Calculated properties

TiPtHg (P4/nmm), lattice fixed to that of TiPtAu; r2SCAN; lowest optical phonon at the zone centre (negative if imaginary): 48.50 cm⁻¹
MgCdSi2P4 (I-4); PBEsol; lowest optical phonon at the zone centre (negative if imaginary): 82.49 cm⁻¹; mean electronic relative permittivity: 9.947; long-wavelength refractive index (mean over directions): 3.154
NaVCl6 (R-3); r2SCAN; lowest optical phonon at the zone centre (negative if imaginary): 52.14 cm⁻¹
ordered Mg₀.₁₂₅Cd₀.₅Hg₀.₃₇₅Se (P3m1); r2SCAN; lowest optical phonon at the zone centre (negative if imaginary): 14.23 cm⁻¹; mean lattice thermal conductivity at 300 K: 1.255 W/(m K); lattice thermal conductivity across the c axis at 300 K: 1.462 W/(m K); lattice thermal conductivity along the c axis at 300 K: 0.842 W/(m K); mean lattice thermal conductivity at 300 K with a single isotope of each element: 1.268 W/(m K)